DFT results

amorphous SiO₂ with 4.1 OH groups/nm², O atom (in ClOP; bonded to P; accepting 2 H bonds from O) of the adsorbed product of the step O-H* + O-POCl2* → (O)2POCl* + HCl (earlier: POCl3 binds at O-H and loses Cl as HCl), coverage = 0.69/nm2 by PBEsol ΔSCF on r2SCAN+rVV10 geometries (remark: not checked against measurements; one small patch, and a learned potential made the glass; the surface is metastable, as it has a lower form; the product may have lower forms) -> core-level O 1s binding-energy shift (relative to O bonded to P in gaseous POCl3) -0.24 eV
Si₄O₅N₂/Si(001) interface with a nearby oxygen vacancy, 4.7 Å into the amorphous Si4O5N2 from interface 1, total charge 0, reaction: among the atoms of Si-Si + HF, a step that breaks F-H and forms Si-H and Si-F by r²SCAN (remark: one path at one site in one model; a more direct path may be much lower; may include a change elsewhere in the stack; the products have a lower arrangement; not checked against measurements) -> reverse barrier 4.07 eV
amorphous GeS2, reaction Ge-S + NH3 → Ge-NH2 + H-S of one molecule with one Ge-S bond, at one 2.42 Å bond picked for a low product, with the attacked Ge bonded to 2 S, and the leaving S to 2 Ge at an angle of 89° to the bond by PBE0-D3(BJ) on r2SCAN+rVV10 geometries (remark: barely checked against measurements; a learned potential made the glass; probably about 0.2 eV too low, to judge by coupled cluster on molecules; the highest of 2 saddles) -> activation barrier (from the molecule's lowest state beside the bond) 0.86 eV
rutile tin(IV) oxide in No. 136, Ru replacing Sn (RuSn), charge 0, spin 1, about D2h symmetry, nucleus: Sn with 6 O at 2.06 to 2.07 Å, 3.7 Å from the atom with the most spin, mean of 4 alike by HSE06 -> net spin on the atom (in its Voronoi cell) 0.000 electrons, net s spin on the atom (in its PAW sphere) -0.001 electrons, net p spin on the atom (in its PAW sphere) -0.001 electrons
amorphous oxide of In and Ga in the atomic ratio 2:1, In atom (bonded to 5 O at 2.05 to 2.29 Å), pristine, quenched model 8 by HSE06 on r2SCAN geometries (remark: such values missed their lab check, which had only other elements; a learned potential made the glass) -> quadrupole coupling C_Q of ¹¹⁵In -265 MHz
NF3 adsorbed on bare monoclinic HfO2(001), coverage 0.95 per nm², reacted: split into N (on O) and 3 × F (on Hf), 3 F-N bonds opened by rev-vdW-DF2//r2SCAN+rVV10 (remark: not checked against measurements; the surface is metastable, as it has a lower form; other products may be lower) -> reactive adsorption energy from the gas (negative if exothermic) -7.71 eV
a-HfO₂/a-InGa₃Zn₂O₈ stack, O atom (bonded to 1 H at 0.97 Å, 1 Zn at 2.00 Å, 1 In at 2.13 Å and 1 Hf at 2.37 Å; bonded to the added H; 0.1 Å into the amorphous InGa3Zn2O8 from the interface) at a Ga vacancy with added 3 H (charge +3; spin moment 1 μB; 2.4 Å into the amorphous InGa3Zn2O8 from the interface) in a stack by r2SCAN ΔSCF on HSE06 geometries (remark: atoms' shifts narrowly missed their lab check; one small model of the interface; the mean of any spin-split line; includes a wider rearrangement of the stack; an unsure alignment; atoms move off their sites) -> core-level O 1s binding-energy shift (relative to the same atom without the defect) 2.72 eV
aqueous cleavage of the Si-H bond of Si-H on the dimer of a nine-atom cage cut from Si(100) and capped with H (a cluster model of silicon) by HF2⁻ with NH4⁺, with 3 extra water molecules treated explicitly, 1 mol L⁻¹ preassembled etchant, via an associative pathway by ωB97M-V/C-PCM//B3LYP-D4 (remark: this method missed its lab check; the change with temperature is unreliable) -> log10 of the Eyring rate per bond in s⁻¹ (80 °C, 1 mol/L of preassociated etchant) -6.6
pristine C54 TiSi₂(001), Mo atom (in Cl2MoO; bonded to O and 2 Cl, and to 2 Si and 2 Ti of the surface) of reacted MoOCl4 (split into Cl2Mo (on Si and Ti), O (on Si and Ti) and 2 × Cl (on Ti)), coverage = 0.64/nm2 by PBEsol ΔSCF on r2SCAN+rVV10 geometries (remark: its lab check passed, but had no case like this; the thin slab distorts; the surface is metastable, as it has a lower form; its calibration, in a metal, may not carry over; other products may be lower; less sure for a transition metal in a compound) -> core-level Mo 3d5/2 binding energy (from the Fermi level, calibrated to one measured line) 227.62 eV
TiN(001)/amorphous SiO₂/TiN(001) with an excess of 1.7 O atoms nm⁻², N atom (bonded to 5 Ti at 2.04 to 2.11 Å; 2.1 Å from the defect's centre; 2.2 Å into the electrode from the electrode's outer plane) at a Ti vacancy (in the electrode's outer plane) in a stack by PBEsol ΔSCF on r2SCAN geometries (remark: atoms' shifts narrowly missed their lab check; one small model of the interface) -> core-level N 1s binding energy (from the Fermi level, calibrated to one measured line) 396.90 eV, core-level N 1s binding-energy shift (relative to the mean line inside the electrode without the defect) -0.54 eV, initial-state part of the N 1s shift (relative to the mean line inside the electrode without the defect) -0.55 eV, final-state (screening) part of the N 1s shift (relative to the mean line inside the electrode without the defect) 0.01 eV
aqueous SiF₃-NHBH₂ + H₃PO₄ reaction (Si–N cleavage, SiBN cluster model), plus 3 explicit H2O, etchant conc. 1 M, proceeding associatively by PBE0-D3(BJ)/SMD//B3LYP-D4 (remark: this method missed its lab check; ωB97M-V's Si-N barriers are far below those from measured etch rates) -> Gibbs energy barrier at 25 °C (largest rise from the reactants or any minimum reached first) 56.3 kJ/mol, log10 of the Eyring rate per bond in s⁻¹ (25 °C, 1 mol/L of etchant) 2.9
cubic Y2O3 in Ia-3, N on O's site, net spin 1 μB at charge 0 and 0 μB at charge -1 by HISS + one-dimensional multiphonon theory with HSE06 coupling (remark: such values missed their lab check badly, and real capture can be far faster) -> direct multiphonon capture cross-section at 300 K (electron capture at charge 0) 1.2e-24 cm²
AbC BcA-stacked parallel bilayer of CdI₂-structured ZnBr₂ on HfSe₂, site order bottom to top, uppercase = anion, coherently strained layers by HSE06-D3(BJ) on r2SCAN+rVV10 geometries (remark: not checked against measurements; sensitive to the layer spacing, which this method didn't relax) -> energy relative to AbC AbC stacking 13.63 meV per unit cell
(CH₃)₃CNH₂(a) → CH₃C(CH₂)(CH₃)NH₂(a) + H(a) on Ir(111) precovered with 1.9 hexafluoroacetylacetonato ligands/nm², 1.61 nm² cell, hfac: hexafluoroacetylacetonate by optB88-vdW//rev-vdW-DF2 (remark: the same calculation in rev-vdW-DF2 missed its lab check on clean surfaces' barriers; the clean surface's cell may differ in width) -> energy of the transition state less that on the clean surface, both relative to the gas -0.52 eV
amorphous indium gallium zinc oxide with an atomic ratio of In:Ga:Zn = 1:3:2, O atom (bonded to 1 In, 1 Ga and 1 Zn; 2.74 Å from the defect) (the lower in coupling of 2 such) at an O vacancy (charge +2; the missing O was bonded to 2 Ga and 1 Zn; nearest metals Ga at 2.0 Å, Zn at 2.2 Å, Ga at 2.2 Å, Ga at 2.9 Å and Ga at 2.9 Å) by r²SCAN (remark: such values missed their lab check; a learned potential made the glass) -> quadrupole coupling C_Q of ¹⁷O 5.51 MHz, field-gradient asymmetry η 0.28
6-atom aluminum cluster supported on monolayer HfS₂ in the 1T phase, not reacted with the substrate by HSE06+D3(BJ)//r2SCAN+rVV10 (remark: the same calculation in r2SCAN+rVV10 missed its lab check; a larger cell may hold a lower, longer shape; the program warned about an electronic state) -> energy of the heaped or upright form less the flat-lying form 0.20 eV
reaction Al(CH3CH(CH2)CH3)(Cp)* → Al(CH3CH(CH2)CH3)* + (Cp)* on Al/Cu-terminated θ-CuAl2(101) by rev-vdW-DF2 (remark: this method puts whole depositions too far uphill) -> reaction energy (each species adsorbed separately) -0.13 eV
clean AlN(10-10), neutral B atom on Al's site, 1.23 nm² cell by rev-vdW-DF2//r2SCAN+rVV10 (remark: r2SCAN+rVV10 missed its lab check) -> segregation energy from the sixth atomic layer to the top atomic layer (negative if favourable) -2.11 eV, segregation energy from the sixth atomic layer to the second atomic layer (negative if favourable) -0.53 eV, segregation energy from the sixth atomic layer to the third atomic layer (negative if favourable) -0.11 eV, segregation energy from the sixth atomic layer to the fourth atomic layer (negative if favourable) -0.11 eV
Ga vacancy near the interface of amorphous SiO2 on amorphous InGaZnO4 (model 2), within non-crystalline InGaZnO₄, 2.4 Å from interface no. 1 by TASK (remark: one site in one model; a metastable level in HSE06; the glass itself may hold the carrier; the defect moves or rebonds away from this site; includes a wider rearrangement of the stack; the carrier is trapped on other atoms nearby; the same calculation in HSE06 missed its lab check) -> transition level above valence band of amorphous InGaZnO4 (-2/-3) 0.84 eV
atomic I on RuSi(110) (CsCl structure, Ru/Si termination) precovered with 12.3 F nm⁻², supercell area of 0.97 nm² by RPBE//rev-vdW-DF2 (remark: the same calculation in rev-vdW-DF2 missed its lab check on clean surfaces; the surface itself rearranges; the layer rearranges into a lower form than its reference; the layer has a lower arrangement that the search missed; may include a further rebuilding of the surface) -> adsorption energy (negative if bound) -1.51 eV, change in adsorption energy from the clean surface (positive if weaker) 0.60 eV
Cl atom transfer from adsorbed SiCl₃N(CH₃)₂ to the Si-terminated Mo₅Si₃(110) surface, leaving SiCl₂N(CH₃)₂* by harmonic transition-state theory on RPBE//rev-vdW-DF2 (remark: the saddle is mainly another motion than the bond's breaking) -> log10 of the backward rate constant in s⁻¹ (300 °C, per site at unit coverages) -0.7, log10 of the reaction probability per collision from the gas (300 °C) -16.7
P_Ru at the Σ5 (210)[001] STGB of CsCl-type RuAl, replacing Ru at the most compressed boundary site, coverage of one solute atom per 1.19 nm² by r²SCAN (remark: not checked against measurements) -> segregation energy from a substitutional site in bulk RuAl (negative if bound) 0.07 eV
Sc-Al compound ScAl in No. 221, freestanding nanowire (growth direction [100], diameter 0.76 nm), 8 atoms per unit cell, composition Al₄Sc₄, T = 300 K, transport along the wire axis by PBEsol on rescaled r2SCAN geometries (remark: not checked against measurements) -> ballistic conductance 3.24 G₀, ballistic conductance per cross-sectional area 0.560 ×10¹⁵ S/m², ratio to the bulk's ballistic conductance per area 1.50, ratio to the bulk's conductivity (at the same constant relaxation time) 0.972, share of the ballistic conductance in the majority spin channel 47 %
bare cubic TaN(100), distorted, C atom (bonded to 2 H, C and Al) of intact adsorbed AlEt3, coverage 0.65 per nm² by PBEsol ΔSCF on r2SCAN+rVV10 geometries (remark: its lab check passed, but had no case like this; the thin slab distorts; the surface is metastable, as it has a lower form; the slab is probably too thin, so it may be 0.4 eV off; the hole is probably overscreened in this small cell) -> core-level C 1s binding energy (from the Fermi level, calibrated to one measured line) 284.49 eV